Calculated properties

When rhombohedral Ba3Sc4O9 (space group #148) is calculated with r2SCAN shifted to the HSE06 gap, the long-wavelength refractive index is 2.00, the ion-clamped dielectric constant is 4.02, the RI at 589 nm is 2.04, the static electronic birefringence is 0.056, the 589 nm birefringence is 0.062 and the V_d is 37.